DFT results

We ran GGA-PBE on Ga5AlSb3P3 (space group Cm) and found that its crystal density is 4.610 g/cm^3, its mean distance to the closest neighbouring atom is 2.466 Å, its cell parameter a is 21.43 Å, its lattice parameter b is 4.140 Å, its lattice parameter c is 7.182 Å and its conventional unit-cell parameter β is 109.5 degrees.
When Ta4C3P (space group Pm-3m) is calculated with DFT-LDA, the crystal density is 13.74 g/cm^3, the mean distance to the closest neighbouring atom is 2.286 Å, the cell parameter a is 4.572 Å, the C–neighbour distance averaged over the 6 closest atoms is 2.286 Å and the P–neighbour distance averaged over the 6 closest atoms is 2.286 Å.
We ran GGA-PBEsol on Pd3PtGe4 (space group Pm) and found that its crystal density is 10.50 g/cm^3, its mean distance to the closest neighbouring atom is 2.484 Å, its cell parameter a is 5.719 Å, its lattice parameter b is 3.613 Å, its lattice parameter c is 6.164 Å and its conventional unit-cell parameter β is 90.02 degrees.
When Zn4Te3Se (space group P-43m) is calculated with GGA-PBEsol, the crystal density is 5.672 g/cm^3, the mean distance to the closest neighbouring atom is 2.534 Å, the cell parameter a is 5.961 Å, the Te–neighbour distance averaged over the 4 closest atoms is 2.615 Å and the Se–neighbour distance averaged over the 4 closest atoms is 2.485 Å.
When In2VPO8 (space group Amm2) is calculated with GGA-PBEsol, the crystal density is 4.725 g/cm^3, the mean distance to the closest neighbouring atom is 1.705 Å, the cell parameter a is 6.739 Å, the lattice parameter b is 5.541 Å, the lattice parameter c is 8.275 Å and the V–neighbour distance averaged over the 4 closest atoms is 1.709 Å.
When LiAg (space group P4/mmm) is calculated with GGA-PBEsol, the crystal density is 6.291 g/cm^3, the mean distance to the closest neighbouring atom is 2.700 Å, the Li–neighbour distance averaged over the 12 closest atoms is 2.836 Å and the Ag–neighbour distance averaged over the 12 closest atoms is 2.836 Å. When LiAg (CsCl type, Pm-3m) is measured, the density is 5.99 g/cm³.
When Pd2Au3Sb2Si3 (space group P2/m) is calculated with GGA-PBEsol, the crystal density is 10.34 g/cm^3, the mean distance to the closest neighbouring atom is 2.589 Å, the cell parameter a is 6.385 Å, the lattice parameter b is 2.970 Å, the lattice parameter c is 9.840 Å and the conventional unit-cell parameter β is 103.0 degrees.
We ran GGA-PBE on lanthanum titanium trioxide (space group I4/mcm) and found that its crystal density is 6.292 g/cm^3, its mean distance to the closest neighbouring atom is 2.113 Å, its cell parameter a is 5.553 Å, its lattice parameter c is 8.036 Å and its Ti–neighbour distance averaged over the 6 closest atoms is 2.007 Å.
We ran GGA-PBEsol on NaLiNb2O6 (space group R3) and found that its crystal density is 4.564 g/cm^3, its mean distance to the closest neighbouring atom is 1.957 Å, its Li–neighbour distance averaged over the 6 closest atoms is 2.205 Å and its Na–neighbour distance averaged over the 6 closest atoms is 2.400 Å.
When Al3GaAs4 (space group P-43m) is calculated with r2SCAN meta-GGA, the crystal density is 4.093 g/cm^3, the mean distance to the closest neighbouring atom is 2.456 Å, the cell parameter a is 5.674 Å and the Al–neighbour distance averaged over the 4 closest atoms is 2.455 Å.
We ran r2SCAN meta-GGA on Hf2Ti2NbC2N3 (space group Imm2) and found that its crystal density is 9.295 g/cm^3, its mean distance to the closest neighbouring atom is 2.187 Å, its cell parameter a is 3.141 Å, its lattice parameter b is 4.437 Å, its lattice parameter c is 15.68 Å and its N–neighbour distance averaged over the 6 closest atoms is 2.226 Å.
We ran GGA-PBEsol on Cu3AgBr4 (space group P-43m) and found that its crystal density is 5.484 g/cm^3, its mean distance to the closest neighbouring atom is 2.455 Å, its cell parameter a is 5.720 Å, its Ag–neighbour distance averaged over the 4 closest atoms is 2.630 Å and its Cu–neighbour distance averaged over the 4 closest atoms is 2.430 Å.
We ran GGA-PBEsol on Na6O2BrCl (space group Fm-3m) and found that its crystal density is 2.571 g/cm^3, its mean distance to the closest neighbouring atom is 2.445 Å, its cell parameter a is 9.032 Å, its Cl–neighbour distance averaged over the 12 closest atoms is 3.193 Å and its Br–neighbour distance averaged over the 12 closest atoms is 3.193 Å.
When Al3BN4 (space group P-43m) is calculated with GGA-PBE, the crystal density is 3.268 g/cm^3, the mean distance to the closest neighbouring atom is 1.746 Å, the cell parameter a is 4.219 Å, the B–neighbour distance averaged over the 4 closest atoms is 1.661 Å and the Al–neighbour distance averaged over the 4 closest atoms is 1.889 Å.
We ran GGA-PBE on Cs3KPt2C4 (space group P3m1) and found that its crystal density is 5.032 g/cm^3, its mean distance to the closest neighbouring atom is 2.228 Å, its cell parameter a is 5.638 Å, its lattice parameter c is 10.50 Å, its Cs–neighbour distance averaged over the 15 closest atoms is 3.796 Å and its K–neighbour distance averaged over the 15 closest atoms is 3.790 Å.
When InGa3SbP3 (space group R3m) is calculated with DFT-LDA, the crystal density is 4.907 g/cm^3, the mean distance to the closest neighbouring atom is 2.418 Å, the cell parameter a is 8.033 Å, the lattice parameter c is 9.786 Å, the In–neighbour distance averaged over the 4 closest atoms is 2.555 Å and the Ga–neighbour distance averaged over the 4 closest atoms is 2.427 Å.
When Nb4S5Te3 (space group Cm) is calculated with PBE+D3(BJ), the crystal density is 5.963 g/cm^3, the mean distance to the closest neighbouring atom is 2.539 Å, the cell parameter a is 25.95 Å, the lattice parameter b is 3.358 Å, the lattice parameter c is 5.890 Å and the conventional unit-cell parameter β is 96.90 degrees.
We ran r2SCAN meta-GGA on MgMn6Sn5Ge (space group P6mm) and found that its crystal density is 6.984 g/cm^3, its mean distance to the closest neighbouring atom is 2.773 Å, its cell parameter a is 5.523 Å, its lattice parameter c is 9.181 Å, its Sn–neighbour distance averaged over the 6 closest atoms is 2.803 Å and its Ge–neighbour distance averaged over the 6 closest atoms is 2.813 Å.
When Si2Ge5C (space group P-42m) is calculated with GGA-PBE, the crystal density is 4.525 g/cm^3, the mean distance to the closest neighbouring atom is 2.238 Å, the cell parameter a is 5.417 Å, the lattice parameter c is 5.394 Å, the Si–neighbour distance averaged over the 4 closest atoms is 2.411 Å and the C–neighbour distance averaged over the 4 closest atoms is 2.128 Å.
When Cs4Ba3Na5 (space group Amm2) is calculated with DFT-LDA, the crystal density is 2.630 g/cm^3, the mean distance to the closest neighbouring atom is 3.959 Å, the cell parameter a is 12.54 Å, the lattice parameter b is 7.879 Å, the lattice parameter c is 13.53 Å and the Ba–neighbour distance averaged over the 6 closest atoms is 3.960 Å.
When Al3Ag (space group Pm-3m) is calculated with GGA-PBE, the crystal density is 4.624 g/cm^3, the mean distance to the closest neighbouring atom is 2.883 Å, the cell parameter a is 4.078 Å, the Al–neighbour distance averaged over the 12 closest atoms is 2.883 Å and the Ag–neighbour distance averaged over the 12 closest atoms is 2.883 Å.
When Si2Se3S (space group Cm) is calculated with PBE+D3(BJ), the crystal density is 3.439 g/cm^3, the mean distance to the closest neighbouring atom is 2.225 Å, the cell parameter a is 11.13 Å, the lattice parameter b is 5.754 Å, the lattice parameter c is 5.695 Å and the conventional unit-cell parameter β is 120.5 degrees.
When CuPd5P2As2 (space group Fmm2) is calculated with GGA-PBEsol, the crystal density is 7.702 g/cm^3, the mean distance to the closest neighbouring atom is 2.370 Å, the cell parameter a is 7.683 Å, the lattice parameter b is 8.243 Å, the lattice parameter c is 10.99 Å and the Cu–neighbour distance averaged over the 6 closest atoms is 2.529 Å.
We ran GGA-PBE on SnSiGe2 (space group P-4m2) and found that its crystal density is 4.720 g/cm^3, its mean distance to the closest neighbouring atom is 2.516 Å, its Si–neighbour distance averaged over the 4 closest atoms is 2.473 Å and its Sn–neighbour distance averaged over the 4 closest atoms is 2.643 Å.